Calculated properties

formula; system; functional; remark; result
amorphous Al2O3; yttrium replacing aluminum, mean over sites; DFT-HSE06; "this method failed its lab check; a learned potential made the glass"; "donor level (+1/0) above E_v 0.69 eV; donor level (+1/0) below E_c 4.77 eV"
amorphous Ta2O5; magnesium interstitial, mean over sites; DFT-HSE06; "this method failed its lab check; a learned potential made the glass; the carrier often lies away from the defect"; "double donor level (+2/+1) above E_v 4.32 eV; double donor level (+2/+1) below E_c 0.57 eV; donor level (+1/0) above E_v 4.39 eV; donor level (+1/0) below E_c 0.50 eV; transition level (+2/0) above E_v 4.35 eV; transition level (+2/0) below E_c 0.53 eV"
amorphous HfO2; Te on Hf's site, mean over sites; DFT-HSE06; "this method failed its lab check; a learned potential made the glass"; "double donor level (+2/+1) above E_v 2.58 eV; double donor level (+2/+1) below E_c 3.04 eV; donor level (+1/0) above E_v 1.82 eV; donor level (+1/0) below E_c 3.79 eV; acceptor level (0/-1) above E_v 4.07 eV; acceptor level (0/-1) below E_c 1.54 eV"
amorphous Al2HfO5; holes trapped by the film itself, mean over sites; DFT-r2SCAN; "the same calculation in HSE06 failed its lab check; a learned potential made the glass"; "double donor level (+2/+1) above E_v -0.22 eV; donor level (+1/0) above E_v 0.14 eV; transition level (+2/0) above E_v -0.04 eV"
amorphous La2Si2O7; fluorine replacing oxygen, mean over sites; DFT-r2SCAN; "the same calculation in HSE06 failed its lab check; a learned potential made the glass"; "donor level (+1/0) above E_v 4.20 eV; acceptor level (0/-1) above E_v 3.72 eV; transition level (+1/-1) above E_v 3.96 eV"
amorphous InGaZnO4; zinc interstitial, mean over sites; DFT-r2SCAN; "the same calculation in HSE06 failed its lab check; a learned potential made the glass; only 1 of 6 sites gave a value"; transition level (+2/0) above E_v 2.09 eV
amorphous GeO2; Al on Ge's site, mean over sites; DFT-r2SCAN; "the same calculation in HSE06 failed its lab check; a learned potential made the glass"; acceptor level (0/-1) above E_v 0.84 eV
amorphous TiO2; calcium interstitial, mean over sites; DFT-HSE06; "this method failed its lab check; a learned potential made the glass; the carrier often lies away from the defect"; "double donor level (+2/+1) above E_v 3.45 eV; double donor level (+2/+1) below E_c 0.79 eV; donor level (+1/0) above E_v 3.59 eV; donor level (+1/0) below E_c 0.65 eV"
amorphous ZrO2; sodium replacing zirconium, mean over sites; DFT-r2SCAN; "the same calculation in HSE06 failed its lab check; a learned potential made the glass"; "double acceptor level (-1/-2) above E_v 1.37 eV; triple acceptor level (-2/-3) above E_v 0.94 eV; transition level (-1/-3) above E_v 1.16 eV"
amorphous La2O3; V on La's site, mean over sites; DFT-HSE06; "this method failed its lab check; a learned potential made the glass"; "double donor level (+2/+1) above E_v 2.51 eV; double donor level (+2/+1) below E_c 2.25 eV; donor level (+1/0) above E_v 3.22 eV; donor level (+1/0) below E_c 1.53 eV; acceptor level (0/-1) above E_v 4.05 eV; acceptor level (0/-1) below E_c 0.71 eV"
amorphous SiO2; gallium replacing silicon, mean over sites; DFT-HSE06; "this method failed its lab check; a learned potential made the glass; HSE06 spreads holes too much in silica; often metastable"; "double acceptor level (-1/-2) above E_v 8.80 eV; double acceptor level (-1/-2) below E_c -1.30 eV"